Crystal & Symmetry & Method & Result \\
\hline
C$_4$H$_8$CuO$_6$ & P$\bar{1}$, #2 & r2SCAN+rVV10 & zz component of the Cu electric-field-gradient tensor in its principal axis system -15.3 ×10²¹ V/m²; (V$_{xx}$ − V$_{yy}$)/V$_{zz}$ at the Cu site 0.03; Cu quadrupolar coupling constant C$_Q$ (absolute value) 81.6 MHz; highest ν$_{NQR}$(Cu) 40.8 MHz \\
C$_2$PZr$_3$ & P6$_3$/mmc, #194 & r²SCAN & shortest Zr–C distance 2.32 Å; shortest Zr–P distance 2.67 Å \\
La4SiSeS2 & P2/m & r2SCAN+rVV10 & free-carrier plasma energy without interband screening 3.77 eV; smallest principal value of unscreened ħω_p 3.61 eV; ħω of the lowest plasmon 11.87 eV; solar absorptivity of the opaque material 60 %; visible transmittance T$_{vis}$ at a film thickness of 10 nm 57 %; width of the hyperbolic frequency range 0.00 eV \\
Rb3CoO2 & Pnma & r²SCAN & antiferromagnetic transition temperature 4.5 K; magnetic ordering temperature in the mean-field approximation 8.6 K; Weiss constant θ -11 K; magnon bandwidth W 2.3 meV; highest magnon speed 1.1 km/s; magnon velocity (minimum) 0.54 km/s \\
As$_4$La$_2$Rh$_4$Sr & Pmmm, #47 & r²SCAN & shortest Rh–As distance 2.40 Å; shortest La–As distance 3.18 Å; shortest Sr–Rh distance 3.26 Å \\
CrRh$_3$Ti$_4$ & P4/mmm, #123 & r²SCAN & shear modulus μ 50.0 GPa; Young's modulus 138 GPa; Poisson's ratio 0.38; density 7.90 g/cc; bulk modulus of elasticity 183 GPa; elastic anisotropy (universal index) 2.2 \\
Co$_3$Ir & Cmmm, #65 & r²SCAN & plasma energy ħω_p 6.40 eV; root-mean-square Fermi velocity 4.78 ×10⁵ m/s; ρ·λ 6.53 ×10⁻¹⁶ Ω m²; plasma frequency along the direction where it is lowest 6.14 eV; largest principal value of ω$_p$ 6.81 eV; figure of merit ρλ along the optimal transport axis 5.73 ×10⁻¹⁶ Ω m² \\
B$_2$GaRh$_5$ & Immm, #71 & r²SCAN & net magnetic moment μ 0.00 Bohr magnetons per atom \\